{"compound": "tetragonal PtNi2CuRu4", "space_group": "P4mm, no. 99", "method": "DFT (LDA)", "remark": "doubtful: it includes the strain energy of another functional's geometry", "E_form [eV/atom]": 0.22}
{"compound": "hexagonal Co4RuNi", "space_group": "P-6m2, no. 187", "method": "DFT (LDA)", "remark": "doubtful: it includes the strain energy of another functional's geometry", "E_form [eV/atom]": 0.12}
{"compound": "trigonal Hf2TaPtS8", "space_group": "P3m1, no. 156", "method": "optB88-vdW", "E_form [eV/atom]": -1.31}
{"compound": "orthorhombic Sr2CdSb2", "space_group": "Cmc21, no. 36", "method": "WC", "E_form [eV/atom]": -0.91}
{"compound": "tetragonal LuAu2O4", "space_group": "I41/a, no. 88", "method": "vdW-DF-cx", "remark": "doubtful: it includes the strain energy of another functional's geometry", "E_form [eV/atom]": -1.44}
{"compound": "Sr2PI", "space_group": "R-3m", "method": "PET-OMat-S (machine-learned potential)", "E_form [eV/atom]": -1.49}
{"compound": "tetragonal Sc2FeTl4Sn2", "space_group": "I4/mmm, no. 139", "method": "MACE-MPA-0 (machine-learned potential)", "E_form [eV/atom]": 0.01}
{"compound": "CSe2", "space_group": "P-3m1", "method": "rVV10", "E_form [eV/atom]": 1.40}
{"compound": "tetragonal Hf2InGe", "space_group": "P4/mmm, no. 123", "method": "MS1", "E_form [eV/atom]": -0.38}
{"compound": "monoclinic RuPd3Ir2Si3", "space_group": "Cm, no. 8", "method": "r²SCAN+SOC", "E_form [eV/atom]": -0.49}
{"compound": "tetragonal La3Au2", "space_group": "I4/mmm, no. 139", "method": "SevenNet-l3i5 (machine-learned potential)", "remark": "doubtful: it relaxed to a cell whose proportions differ from the given one's by over 8%", "E_form [eV/atom]": -0.67}
{"compound": "orthorhombic K8NaLi3P4", "space_group": "Imm2, no. 44", "method": "WC", "remark": "doubtful: it includes the strain energy of another functional's geometry", "E_form [eV/atom]": -0.40}